Computed values

crystal & space group & case & theory & result \\
\hline
strontium magnesium silicide (SrMg₆Si₂) & C2/m & - & r2SCAN & magnetic moment per atom 0.00 μB/atom \\
Ca2CuO2Br2 & I4/mmm & - & r2SCAN+rVV10 & largest local moment 0.50 Bohr magnetons; magnetic polarization J 0.00 T; lowest energy among non-FM spin configurations, referenced to FM -88 meV per magnetic atom \\
IScSi & P-3m1 & - & r2SCAN+rVV10 & crystal density 4.49 g/cm^3; signed distance to the hull of all other phases (positive above) 52 meV/atom; cohesive energy of the solid 4.48 eV atom⁻¹; DOS(E_F) 0.30 per eV per atom \\
cesium rubidium yttrium chloride (Cs₂RbYCl₆) & Fm-3m & - & DD-r2SCANH with spin-orbit coupling & E_g^dir − E_g (DD-r2SCANH) 0.00 eV \\
Bi₂O₁₀SeTe₂ & C2/c & - & HSE06 & theoretical E_gap 4.85 eV \\
F₃KO₄TeW & P2₁/c & non-spin-polarized & r2SCAN & E_f -2.27 eV atom⁻¹ \\
(110) intermetallic RhPt₂ surface & Immm & - & r2SCAN & work function φ 5.55 eV \\
β1-AlCu₃ & - & - & r2SCAN & volume per atom 12.0 Å^3/atom \\